Calculated properties

formula & symmetry & experiment & functional & result \\
\hline
orthorhombic LiGa3O2N2 & Pmc2_1, no. 26 & - & a calculation of effective masses (r2SCAN on HSE06's structure, without spin-orbit coupling) & energy of the lowest opposite-spin conduction state above the conduction band minimum 0.00 eV; energy separation to the next conduction band at the CBM 2.04 eV; smallest energy separation to the next band among states near the valence band maximum 0.06 eV; lowest hole effective mass in any crystal direction 0.39 mₑ; magnitude of the exchange splitting of the valence band edge 0.00 eV; separation ΔE between the top valence band and the next lower band at the hole band edge 0.14 eV \\
trigonal zinc tin nitride ZnSnN2 & P3m1, no. 156 & - & a calculation of effective masses (r2SCAN on HSE06's structure, without spin-orbit coupling) & energy of the lowest opposite-spin conduction state above the conduction band minimum 0.00 eV; energy separation to the next conduction band at the CBM 3.55 eV; smallest energy separation to the next band among states near the valence band maximum 0.00 eV; lowest hole effective mass in any crystal direction 0.55 mₑ; mh* along the heaviest direction 1.75 mₑ; magnitude of the exchange splitting of the valence band edge 0.00 eV \\
orthorhombic sodium lithium magnesium telluride NaLi5MgTe4 & Pmmn, no. 59 & - & DFT-r2SCAN & energy of the lowest opposite-spin conduction state above the conduction band minimum 0.00 eV; energy separation to the next conduction band at the CBM 0.01 eV; smallest energy separation to the next band among states near the valence band maximum 0.00 eV; lowest hole effective mass in any crystal direction 0.84 mₑ; mh* along the heaviest direction 1.69 mₑ; magnitude of the exchange splitting of the valence band edge 0.00 eV \\
triclinic Be6Ga8AlSi6B3N24 & P1, no. 1 & - & a calculation of effective masses (r2SCAN on HSE06's structure, without spin-orbit coupling) & energy of the lowest opposite-spin conduction state above the conduction band minimum 0.00 eV; energy separation to the next conduction band at the CBM 0.69 eV; smallest energy separation to the next band among states near the valence band maximum 0.01 eV; lowest hole effective mass in any crystal direction 1.73 mₑ; mh* along the heaviest direction 7.09 mₑ; magnitude of the exchange splitting of the valence band edge 0.00 eV \\
Zn4B6O13 & I-43m & - & a calculation of effective masses (r2SCAN on HSE06's structure, without spin-orbit coupling) & energy of the lowest opposite-spin conduction state above the conduction band minimum 0.00 eV; energy separation to the next conduction band at the CBM 3.92 eV; smallest energy separation to the next band among states near the valence band maximum 0.00 eV; lowest hole effective mass in any crystal direction 4.60 mₑ; mh* along the heaviest direction 4.60 mₑ; magnitude of the exchange splitting of the valence band edge 0.00 eV \\
trigonal zinc thorium nitride ZnThN2 & P3m1, no. 156 & - & a calculation of effective masses (r2SCAN on HSE06's structure, without spin-orbit coupling) & energy of the lowest opposite-spin conduction state above the conduction band minimum 0.00 eV; energy separation to the next conduction band at the CBM 2.17 eV; smallest energy separation to the next band among states near the valence band maximum 0.36 eV; lowest hole effective mass in any crystal direction 0.68 mₑ; mh* along the heaviest direction 0.92 mₑ; magnitude of the exchange splitting of the valence band edge 0.00 eV \\
tetragonal ZnCN2 & I-4m2, no. 119 & - & a calculation of effective masses (r2SCAN on HSE06's structure, without spin-orbit coupling) & energy of the lowest opposite-spin conduction state above the conduction band minimum 0.00 eV; energy separation to the next conduction band at the CBM 3.48 eV; smallest energy separation to the next band among states near the valence band maximum 0.00 eV; lowest hole effective mass in any crystal direction 0.53 mₑ; mh* along the heaviest direction 1.43 mₑ; magnitude of the exchange splitting of the valence band edge 0.00 eV \\
MgBe3S4 & P3m1 & - & a calculation of effective masses (r2SCAN on HSE06's structure, without spin-orbit coupling) & energy of the lowest opposite-spin conduction state above the conduction band minimum 0.00 eV; energy separation to the next conduction band at the CBM 1.74 eV; smallest energy separation to the next band among states near the valence band maximum 0.00 eV; lowest hole effective mass in any crystal direction 1.09 mₑ; magnitude of the exchange splitting of the valence band edge 0.00 eV; separation ΔE between the top valence band and the next lower band at the hole band edge 0.00 eV \\
SrGa12O19 magnetoplumbite & - & - & a calculation of effective masses (r2SCAN on HSE06's structure, without spin-orbit coupling) & energy of the lowest opposite-spin conduction state above the conduction band minimum 0.00 eV; energy separation to the next conduction band at the CBM 0.55 eV; smallest energy separation to the next band among states near the valence band maximum 0.00 eV; lowest hole effective mass in any crystal direction 1.98 mₑ; magnitude of the exchange splitting of the valence band edge 0.00 eV; separation ΔE between the top valence band and the next lower band at the hole band edge 0.01 eV \\
delafossite LaCuO2 & - & - & DFT-r2SCAN & energy of the lowest opposite-spin conduction state above the conduction band minimum 0.00 eV; energy separation to the next conduction band at the CBM 1.77 eV; smallest energy separation to the next band among states near the valence band maximum 0.00 eV; lowest hole effective mass in any crystal direction 1.99 mₑ; mh* along the heaviest direction 5.93 mₑ; magnitude of the exchange splitting of the valence band edge 0.00 eV \\
tetragonal ordered SrSmGa0.75Al0.25O4 & P4mm, no. 99 & - & DFT-r2SCAN & energy of the lowest opposite-spin conduction state above the conduction band minimum 0.00 eV; energy separation to the next conduction band at the CBM 0.77 eV; smallest energy separation to the next band among states near the valence band maximum 0.00 eV; lowest hole effective mass in any crystal direction 1.23 mₑ; magnitude of the exchange splitting of the valence band edge 0.00 eV; separation ΔE between the top valence band and the next lower band at the hole band edge 0.00 eV \\
NaCu3Hf2O6 & C2/m & - & DFT-r2SCAN & energy of the lowest opposite-spin conduction state above the conduction band minimum 0.00 eV; energy separation to the next conduction band at the CBM 0.99 eV; smallest energy separation to the next band among states near the valence band maximum 0.00 eV; lowest hole effective mass in any crystal direction 2.84 mₑ; mh* along the heaviest direction 12.02 mₑ; magnitude of the exchange splitting of the valence band edge 0.00 eV \\
cubic Cd4B6O13 & I-43m, no. 217 & - & a calculation of effective masses (r2SCAN on HSE06's structure, without spin-orbit coupling) & energy of the lowest opposite-spin conduction state above the conduction band minimum 0.00 eV; energy separation to the next conduction band at the CBM 4.01 eV; smallest energy separation to the next band among states near the valence band maximum 0.00 eV; lowest hole effective mass in any crystal direction 7.40 mₑ; mh* along the heaviest direction 7.40 mₑ; magnitude of the exchange splitting of the valence band edge 0.00 eV \\
tetragonal LiZn2BS4 & I-4, no. 82 & - & a calculation of effective masses (r2SCAN on HSE06's structure, without spin-orbit coupling) & energy of the lowest opposite-spin conduction state above the conduction band minimum 0.00 eV; energy separation to the next conduction band at the CBM 0.05 eV; smallest energy separation to the next band among states near the valence band maximum 0.00 eV; lowest hole effective mass in any crystal direction 0.86 mₑ; mh* along the heaviest direction 0.95 mₑ; magnitude of the exchange splitting of the valence band edge 0.00 eV \\
monoclinic LiGaAl2O2N2 & P2_1, no. 4 & - & a calculation of effective masses (r2SCAN on HSE06's structure, without spin-orbit coupling) & energy of the lowest opposite-spin conduction state above the conduction band minimum 0.00 eV; energy separation to the next conduction band at the CBM 2.06 eV; smallest energy separation to the next band among states near the valence band maximum 0.04 eV; lowest hole effective mass in any crystal direction 0.49 mₑ; magnitude of the exchange splitting of the valence band edge 0.00 eV; separation ΔE between the top valence band and the next lower band at the hole band edge 0.13 eV \\
tetragonal SiC2 & P4_12_12, no. 92 & - & a calculation of effective masses (r2SCAN on HSE06's structure, without spin-orbit coupling) & energy of the lowest opposite-spin conduction state above the conduction band minimum 0.00 eV; energy separation to the next conduction band at the CBM 0.56 eV; smallest energy separation to the next band among states near the valence band maximum 0.98 eV; lowest hole effective mass in any crystal direction 0.41 mₑ; mh* along the heaviest direction 0.71 mₑ; magnitude of the exchange splitting of the valence band edge 0.00 eV \\
orthorhombic LiSi2N3 & Cmc2_1, no. 36 & - & a calculation of effective masses (r2SCAN on HSE06's structure, without spin-orbit coupling) & energy of the lowest opposite-spin conduction state above the conduction band minimum 0.00 eV; energy separation to the next conduction band at the CBM 0.13 eV; smallest energy separation to the next band among states near the valence band maximum 0.00 eV; lowest hole effective mass in any crystal direction 0.97 mₑ; mh* along the heaviest direction 5.35 mₑ; magnitude of the exchange splitting of the valence band edge 0.00 eV \\
hexagonal BN & P6_3mc, no. 186 & - & a calculation of effective masses (r2SCAN on HSE06's structure, without spin-orbit coupling) & energy of the lowest opposite-spin conduction state above the conduction band minimum 0.00 eV; energy separation to the next conduction band at the CBM 0.39 eV; smallest energy separation to the next band among states near the valence band maximum 0.00 eV; lowest hole effective mass in any crystal direction 0.86 mₑ; mh* along the heaviest direction 1.24 mₑ; magnitude of the exchange splitting of the valence band edge 0.00 eV \\
monoclinic BeGaSiN3 & Cc, no. 9 & - & a calculation of effective masses (r2SCAN on HSE06's structure, without spin-orbit coupling) & energy of the lowest opposite-spin conduction state above the conduction band minimum 0.00 eV; energy separation to the next conduction band at the CBM 0.81 eV; smallest energy separation to the next band among states near the valence band maximum 0.00 eV; lowest hole effective mass in any crystal direction 1.48 mₑ; mh* along the heaviest direction 2.63 mₑ; magnitude of the exchange splitting of the valence band edge 0.00 eV \\
monoclinic Li2GaBS4 & Pc, no. 7 & - & a calculation of effective masses (r2SCAN on HSE06's structure, without spin-orbit coupling) & energy of the lowest opposite-spin conduction state above the conduction band minimum 0.00 eV; energy separation to the next conduction band at the CBM 0.28 eV; smallest energy separation to the next band among states near the valence band maximum 0.07 eV; lowest hole effective mass in any crystal direction 0.44 mₑ; mh* along the heaviest direction 2.51 mₑ; magnitude of the exchange splitting of the valence band edge 0.00 eV \\
orthorhombic lead selenide PbSe & Cmcm, no. 63 & PbSe (Fm-3m): hole mass = 0.34 m_e (300 K) & DFT-r2SCAN & energy of the lowest opposite-spin conduction state above the conduction band minimum 0.00 eV; energy separation to the next conduction band at the CBM 0.86 eV; smallest energy separation to the next band among states near the valence band maximum 0.00 eV; lowest hole effective mass in any crystal direction 0.15 mₑ; mh* along the heaviest direction 2.41 mₑ; magnitude of the exchange splitting of the valence band edge 0.00 eV \\